SiN* → N* + Si* on the Si-terminated C54-TiSi₂(111) surface was studied in rev-vdW-DF2, where its d(N–Si) at the transition state for the bond being cleaved equals 3.43 angstrom, its imaginary frequency of the transition state (magnitude, rigid slab) equals 66 cm^-1, its net Bader charge of the adsorbate at the transition state equals -2.13 e and its ZPE correction to E_a,fwd equals -0.02 eV.

Within DFT (LDA), the 16-formula-unit brookite TiO₂ cell containing 2 B in place of Ti and 1 vacant O site (lowest-energy configuration found, zero stress) (remark: the same calculation in r2SCAN+rVV10 missed its lab check; these methods wrongly put other TiO2 phases below rutile; the brookite cell's phonons weren't tested) is found to have an E_rel (rutile reference) of -7.2 meV per formula unit.

hexagonal YAgSn (No. 186) (r2SCAN-relaxed structure) was studied in r2SCAN with spin–orbit coupling + Boltzmann transport with a constant mean free path (remark: the same calculation in r2SCAN missed its lab check; the mean Hall coefficient's sign depends on the scattering that is assumed; so anisotropic that a polycrystal's value can lie far from the mean), where its ordinary Hall coefficient R_0 at 295 K in a weak field parallel to a (negative for electron-like carriers) equals -36.1 ×10⁻¹⁰ m³/C, its normal Hall coefficient at 295 K in a weak magnetic field parallel to c (negative for n-type conduction) equals 8.43 ×10⁻¹⁰ m³/C and its orientationally averaged weak-field ordinary Hall coefficient at 295 K equals -21.2 ×10⁻¹⁰ m³/C.

The reaction Hf-N-H* + BCl3 → Hf-N-BCl2* + HCl (next cycle's ligand exchange; following N-H* + HfCl4 → N-HfCl3* + HCl and then N-HfCl3* + NH3 → N-HfCl2(NH2)* + HCl and then N-HfCl2(NH2)* + NH3 → N-HfCl(NH2)2* + HCl and then N-HfCl(NH2)2* + NH3 → N-Hf(NH2)3* + HCl; the grafted Hf is bonded to one N and two NH2 of the surface) on β-Si₃N₄ (0001) surface with NH₂ and NH densities of 6.0 and 6.0 nm⁻², respectively (periodic surface cell, 1.50 nm²) was studied in rev-vdW-DF2//r2SCAN+rVV10 (remark: not checked against measurements), where its ΔE_ads before reaction (negative if bound) equals -2.23 eV, its reaction energy with both reactants and products at infinite separation equals -1.60 eV, its product-complex energy relative to the separated reactants (products adsorbed, not yet desorbed) equals -2.13 eV and its energy cost of desorbing the gaseous product from the surface equals 0.53 eV.

Within DFT-HSE06, a complex of a Zr-on-Si substitution and an O vacancy defect (Zr_Si–Vac_O) in low quartz (silicon(IV) oxide) (charge -1, spin 1/2, about C1 symmetry, nucleus: O with 2 Si at 1.59 to 1.68 Å, 3.81 Å from the atom with the most spin) is found to have an isotropic part of the ¹⁷O hyperfine tensor of -16.2 MHz, a uniaxial hyperfine constant b of the oxygen-17 nucleus (A∥ = a + 2b) of -1.61 MHz, a nuclear quadrupole coupling constant of ¹⁷O of -5.03 MHz, a nuclear quadrupole coupling asymmetry η of 0.29, a net spin within the atom's Voronoi cell of 0.015 electrons and a net s-electron spin within the atom's projector augmented-wave sphere of 0.002 electrons.

Within ωB97M-V/C-PCM//B3LYP-D4, the aqueous cleavage of the In-O bond of [In(OH)3-OSi(OH)3]⁻ (a cluster model of a silicate of In) by HF with H3O⁺ (via initial addition of the incoming ligand to the metal, 1 M etchant as a preformed complex, 3 added explicit waters) (remark: this method missed its lab check; includes the metal's uptake of water; the metal may hold too few waters; forms with a further bridge, which can be much lower, were left out) is found to have a G(product complex) − G(separated reactants) at 25 °C of -105.6 kJ mol⁻¹.

cubic gold dialuminide (No. 225) (ideal stoichiometry) was studied in r2SCAN + transition-state theory with r2SCAN vibrations (remark: this method missed its lab check on diffusion in compounds; a lower path may exist), where its diffusion activation energy Q at 300 °C for net transport of entire formula units (not tracer diffusion) equals 2.88 eV, its log10 of the mass-transport (not tracer) diffusion coefficient of whole formula units in cm²/s at 100 °C equals -39.8, its log10 of the mass-transport (not tracer) diffusion coefficient of whole formula units in cm²/s at 300 °C equals -26.2, its log10 of the mass-transport (not tracer) diffusion coefficient of whole formula units in cm²/s at 400 °C equals -22.4, its frequency factor D_0 for net diffusion of complete formula units, not tracer diffusion equals 0.1 cm²/s and its activation volume ΔV* of the net-transport diffusion coefficient of complete formula units (not a tracer coefficient) equals 0.00 atomic volumes.

Within ωB97X-D3(BJ), gaseous TaO⁺ (triplet, cation of: tantalum monoxide) is found to have a Ta–O separation of 1.657 angstrom.